Computed values

1. C17H11Cl2N3Zn (P-1): r²SCAN+rVV10 atomic volume 10.9 Å³ per atom
2. Sr2GaBr (P21/m): r²SCAN+rVV10 atomic volume 31.5 Å³ per atom
3. LaAuGa4 (P21/m): DFT (r2SCAN) atomic volume 20.1 Å³ per atom
4. ScHf2Ga2 (P4/mbm): DFT (r2SCAN) atomic volume 19.4 Å³ per atom
5. NaPdHg (Imma): DFT (r2SCAN) atomic volume 20.6 Å³ per atom
6. Zr3GaO (Cmcm): DFT (r2SCAN) atomic volume 16.9 Å³ per atom
7. Pd3Ag4Au2 (C2/m): DFT (r2SCAN) atomic volume 16.5 Å³ per atom
8. Co5Al2GeB2 (P4/mbm): DFT (r2SCAN) atomic volume 10.1 Å³ per atom